Relaxed structures from a DFT study of a regular Ge-O bond near the interface of GeO2 on Ge(001)

They can include metastable forms and reference structures, such as a clean host or a free molecule. Learned potentials proposed many of the starting structures, and made any amorphous part.

A reaction's end (Ge124H8O63), relaxed in HSE06:
195
Lattice="11.3532 0 0 0 11.3532 0 0.4811 -0.3806 28.5721" pbc="T T T"
O 5.001 4.845 0.143
H 4.331 9.291 0.076
O 5.802 0.536 0.59
O 8.579 8.232 0.818
O 3.158 2.822 0.857
H 11.16 5.417 1.028
Ge 7.205 1.347 1.328
Ge 2.026 7.424 1.294
Ge 9.764 9.47 1.331
Ge 1.968 1.645 1.459
Ge 4.276 4.025 1.53
Ge 10.187 4.354 1.54
Ge 3.854 9.161 1.506
Ge 7.453 7.108 1.664
Ge 0.192 8.385 2.667
Ge 3.045 11.171 2.723
Ge 8.601 11.18 2.667
Ge 0.176 2.74 2.768
Ge 5.91 2.774 2.837
Ge 2.937 5.628 2.759
Ge 5.732 8.344 2.867
Ge 8.739 5.587 3.031
Ge 10.068 1.252 4.099
Ge 4.485 1.246 4.167
Ge 1.548 4.188 4.202
Ge 7.183 9.848 4.181
Ge 1.518 9.866 4.158
Ge 7.258 4.156 4.319
Ge 4.392 6.898 4.285
Ge 10.215 7.035 4.274
Ge 3.019 2.716 5.537
Ge 8.706 2.679 5.606
Ge 2.958 8.412 5.585
Ge 8.675 8.446 5.573
Ge 0.108 11.242 5.598
Ge 5.81 5.532 5.714
Ge 0.198 5.573 5.691
Ge 5.85 11.245 5.666
Ge 1.568 1.322 6.969
Ge 10.1 4.127 7.035
Ge 7.27 7.014 7.01
Ge 4.398 9.81 7.021
Ge 10.063 9.833 7.049
Ge 7.283 1.298 7.062
Ge 4.393 4.089 7.069
Ge 1.605 6.994 7.077
Ge 2.974 -0.101 8.397
Ge 0.18 2.719 8.439
Ge 8.668 5.571 8.411
Ge 5.84 8.406 8.439
Ge 11.494 8.398 8.449
Ge 8.674 -0.113 8.495
Ge 5.844 2.7 8.465
Ge 3.007 5.551 8.482
Ge 4.389 1.287 9.849
Ge 7.261 4.165 9.836
Ge 1.585 9.824 9.827
Ge 10.123 1.308 9.877
Ge 1.575 4.127 9.892
Ge 4.449 6.976 9.873
Ge 10.071 6.968 9.862
Ge 7.236 9.817 9.895
Ge 8.702 2.777 11.238
Ge 3.018 8.426 11.248
Ge 0.19 -0.139 11.266
Ge 5.772 -0.129 11.279
Ge 3.012 2.708 11.303
Ge 5.846 5.54 11.286
Ge 11.491 5.553 11.277
Ge 8.661 8.384 11.298
Ge 7.203 1.381 12.564
Ge 1.589 6.998 12.624
Ge 1.613 1.241 12.707
Ge 4.421 4.148 12.729
Ge 10.099 4.145 12.735
Ge 7.232 6.958 12.716
Ge 10.129 9.802 12.681
Ge 4.378 9.821 12.76
Ge 8.627 -0.042 13.885
Ge 5.851 2.711 14.124
Ge 11.561 2.669 14.075
Ge 2.965 5.6 14.076
Ge 8.674 5.586 14.145
Ge 5.781 8.356 14.134
Ge 11.589 8.374 14.111
Ge 2.974 -0.135 14.254
Ge 7.311 9.848 15.3
Ge 10.056 1.242 15.38
Ge 1.622 4.106 15.471
Ge 10.181 6.95 15.534
Ge 4.5 1.256 15.609
Ge 7.259 4.148 15.551
Ge 4.276 7.018 15.609
Ge 1.555 9.756 15.719
Ge 9.176 8.93 16.545
Ge 10.89 10.75 16.714
Ge 8.941 2.877 16.796
Ge 6.011 -0.214 16.856
Ge 3.334 3.025 16.886
Ge 11.35 5.253 16.866
Ge 5.642 5.444 16.856
O 10.094 4.094 17.3
Ge 2.969 8.398 17.277
O 4.496 4.235 17.48
H 6.9 0.693 17.702
O 6.41 6.399 18.145
H 0.61 5.63 18.193
O 8.468 8.791 18.171
O 10.797 0.088 18.359
O 8.455 2.169 18.351
O 2.55 2.445 18.362
Ge 4.72 9.739 18.383
O 2.134 7.395 18.554
O 10.72 7.429 19.316
O 4.019 11.089 19.282
H 7.619 10.851 19.522
O 6.731 3.903 19.574
O 5.523 8.708 19.582
O 1.148 9.677 19.628
Ge 6.379 7.198 19.699
Ge 9.245 8.332 19.657
Ge 8.236 3.032 19.843
Ge 0.994 7.946 19.775
Ge 11.126 10.721 19.903
Ge 2.613 2.955 20.025
H 7.208 10.912 20.137
O 9.627 4.009 20.19
O 3.843 4.16 20.266
O 1.108 3.734 20.393
O 7.978 7.42 20.409
O 9.812 9.738 20.533
Ge 5.491 4.425 20.707
Ge 3.986 0.245 20.934
O 5.624 6.149 20.887
O 11.575 0.633 20.97
O 2.878 1.575 21.049
O 8.019 1.968 21.204
Ge 10.976 3.874 21.283
O 5.582 0.752 21.414
O 1.256 7.552 21.454
O 3.528 10.247 21.919
O 10.945 5.379 22.113
Ge 6.557 1.979 22.159
O 5.861 3.581 22.191
O 10.733 2.693 22.529
Ge 11.297 1.054 22.635
O 5.692 8.421 22.594
Ge 0.447 6.716 22.771
Ge 4.444 9.513 23.201
O 10.126 -0.044 23.254
O 3.412 2.876 23.649
O 10.461 7.528 23.601
O 1.334 0.988 23.686
O 7.713 6.427 23.698
O 6.955 1.593 23.792
Ge 6.127 7.181 23.774
O 1.731 6.275 23.871
H 3.918 3.592 24.043
O 4.683 6.157 23.97
O 3.256 8.637 24.128
O 5.059 10.829 24.166
Ge 2.112 2.246 24.611
Ge 9.246 6.715 24.596
Ge 3.2 6.949 24.555
O 7.941 10.419 24.607
Ge 6.573 0.142 24.669
Ge 9.553 -0.265 24.892
O 0.971 3.526 24.902
O 10.037 5.244 25.117
O 6.052 8.227 25.18
O 10.448 9.791 25.614
H 9.556 1.009 25.712
O 2.804 1.533 26.043
Ge 11.228 4.307 25.989
O 8.736 7.62 26.015
O 6.425 0.673 26.324
O 3.08 6.702 26.281
Ge 7.105 8.003 26.534
O 1.68 10.23 26.473
O 10.372 3.015 26.81
O 0.485 7.755 26.936
Ge 11.532 9.463 26.91
Ge 2.661 0.162 27.091
O 0.846 5.121 27.203
O 6.414 6.598 27.287
Ge 1.74 6.627 27.429
O 6.9 9.443 27.497
O 4.197 10.771 27.467
Ge 5.935 10.922 27.567
O 8.104 4.325 27.691
Ge 9.353 3.213 28.23
Ge 6.946 5.406 28.45
O 1.794 0.649 28.523
O 10.839 9.913 28.452
O 8.619 1.643 28.557

A reaction's end (Ge124H8O63), relaxed in HSE06:
195
Lattice="11.3532 0 0 0 11.3532 0 0.4811 -0.3806 28.5721" pbc="T T T"
O 8.173 2.075 0.026
O 5.019 4.886 0.11
H 4.383 9.313 0.062
O 5.842 0.563 0.519
O 3.173 2.847 0.827
O 8.601 8.254 0.781
H 11.188 5.471 1.041
Ge 7.21 1.365 1.325
Ge 2.054 7.461 1.276
Ge 9.793 9.492 1.284
Ge 1.996 1.67 1.46
Ge 4.292 4.054 1.493
Ge 3.887 9.197 1.488
Ge 10.217 4.409 1.556
Ge 7.473 7.14 1.641
Ge 0.212 8.415 2.639
Ge 8.624 11.196 2.635
Ge 2.957 5.656 2.73
Ge 3.076 11.201 2.717
Ge 0.199 2.771 2.754
Ge 5.915 2.8 2.814
Ge 5.756 8.373 2.851
Ge 8.753 5.63 3.028
Ge 10.085 1.276 4.068
Ge 1.538 9.891 4.131
Ge 4.508 1.275 4.159
Ge 1.573 4.218 4.182
Ge 7.211 9.873 4.161
Ge 7.271 4.179 4.291
Ge 4.411 6.921 4.256
Ge 10.236 7.076 4.258
Ge 3.038 2.744 5.518
Ge 8.722 2.702 5.574
Ge 2.974 8.435 5.554
Ge 8.696 8.478 5.56
Ge 0.126 11.268 5.564
Ge 5.877 11.272 5.645
Ge 0.217 5.602 5.665
Ge 5.824 5.554 5.684
Ge 1.583 1.344 6.934
Ge 7.305 1.329 7.038
Ge 4.41 4.117 7.045
Ge 10.113 4.153 7
Ge 7.281 7.034 6.976
Ge 4.414 9.835 6.986
Ge 10.086 9.869 7.025
Ge 1.622 7.023 7.051
Ge 2.987 -0.08 8.361
Ge 0.193 2.74 8.396
Ge 5.861 2.729 8.438
Ge 8.673 5.592 8.375
Ge 0.158 8.427 8.422
Ge 5.852 8.427 8.401
Ge 8.696 -0.08 8.468
Ge 3.024 5.58 8.451
Ge 4.404 1.309 9.806
Ge 10.141 1.344 9.849
Ge 1.585 4.149 9.839
Ge 7.274 4.192 9.815
Ge 4.463 7.003 9.844
Ge 10.067 7 9.817
Ge 1.603 9.85 9.801
Ge 7.254 9.838 9.845
Ge 0.197 -0.114 11.233
Ge 5.796 -0.11 11.222
Ge 3.024 2.734 11.247
Ge 8.717 2.805 11.216
Ge 11.48 5.567 11.203
Ge 3.035 8.449 11.221
Ge 5.863 5.576 11.263
Ge 8.662 8.412 11.265
Ge 7.229 1.378 12.52
Ge 1.565 7.002 12.54
Ge 10.126 9.83 12.647
Ge 1.626 1.278 12.651
Ge 4.433 4.164 12.677
Ge 10.102 4.198 12.705
Ge 7.239 6.997 12.709
Ge 4.426 9.843 12.712
Ge 8.624 -0.034 13.889
Ge 11.557 2.699 14.013
Ge 2.928 5.604 13.981
Ge 11.57 8.366 14.034
Ge 5.884 2.723 14.054
Ge 8.691 5.642 14.147
Ge 5.8 8.398 14.148
Ge 3.02 -0.099 14.157
Ge 10.057 1.299 15.338
Ge 1.604 4.129 15.407
Ge 7.351 9.869 15.371
Ge 4.535 1.279 15.532
Ge 7.264 4.161 15.501
Ge 4.197 7.025 15.512
Ge 1.572 9.78 15.53
Ge 10.182 7.029 15.565
Ge 11.032 10.85 16.612
Ge 5.557 5.428 16.704
Ge 9.25 9.038 16.675
Ge 8.969 2.939 16.785
Ge 3.325 3.017 16.774
Ge 11.374 5.303 16.834
Ge 6 -0.166 16.869
Ge 2.898 8.46 17.179
O 10.095 4.178 17.311
O 4.441 4.247 17.431
H 6.85 0.709 17.79
O 6.289 6.501 17.907
O 11.513 0.287 18.118
H 0.707 5.678 18.127
O 2.582 2.287 18.193
O 8.523 2.207 18.34
O 8.55 8.954 18.314
Ge 4.665 9.741 18.307
O 1.944 7.695 18.532
H 0.646 11.024 18.687
O 3.81 10.967 19.238
O 10.589 7.287 19.362
O 6.685 3.947 19.452
Ge 6.189 7.129 19.526
O 5.54 8.743 19.489
Ge 9.079 8.106 19.744
Ge 8.166 3.058 19.818
Ge 0.791 7.995 19.813
Ge 2.46 2.775 19.85
O 0.973 3.654 20.037
O 0.556 9.725 19.963
H 10.039 0.315 20.121
O 3.744 3.867 20.228
O 7.794 7.053 20.214
O 9.507 4.044 20.337
Ge 5.356 4.375 20.536
O 5.234 6.106 20.567
Ge 3.79 0.18 20.875
O 2.498 1.36 20.883
Ge 10.561 10.482 20.878
O 7.833 1.898 21.075
O 9.372 9.203 21.056
Ge 11 3.689 21.167
O 5.317 0.916 21.255
O 1.224 7.327 21.367
O 10.878 2.15 21.941
O 3.52 10.145 21.874
Ge 6.388 2.024 22.056
O 5.849 3.685 22.062
O 11.237 4.942 22.326
O 5.704 8.298 22.529
O 11.171 10.784 22.47
Ge 0.505 6.504 22.738
Ge 4.491 9.44 23.13
Ge 11.338 1.011 23.169
O 10.481 7.32 23.484
O 1.628 1.104 23.717
O 6.785 1.673 23.69
O 7.738 6.343 23.704
O 3.599 3.011 23.799
Ge 6.173 7.133 23.773
O 1.8 6.242 23.878
O 4.742 6.11 24.023
O 5.158 10.78 24.013
O 3.337 8.605 24.133
H 4.081 3.763 24.155
O 10.231 1.165 24.491
O 8.093 10.631 24.489
Ge 6.608 0.186 24.562
Ge 9.281 6.639 24.576
Ge 3.253 6.923 24.564
Ge 2.289 2.355 24.722
O 1.012 3.526 24.916
O 6.16 8.261 25.114
O 10.034 5.189 25.192
Ge 9.475 -0.109 25.426
O 10.557 9.877 25.54
O 8.816 7.65 25.943
Ge 11.275 4.287 26.027
O 6.413 0.681 26.228
O 2.912 1.629 26.179
O 3.143 6.685 26.291
O 1.752 10.267 26.441
Ge 7.187 8.021 26.486
H 9.082 0.452 26.765
O 10.452 3.011 26.892
O 0.56 7.768 26.853
Ge 11.607 9.474 26.852
Ge 2.726 0.177 27.107
O 0.896 5.133 27.218
O 6.482 6.625 27.238
Ge 1.788 6.641 27.419
O 6.998 9.485 27.418
O 4.254 10.742 27.427
Ge 5.985 10.936 27.499
O 8.135 4.345 27.685
Ge 9.39 3.259 28.263
Ge 6.975 5.435 28.426
O 10.876 9.9 28.39
O 1.844 0.591 28.553
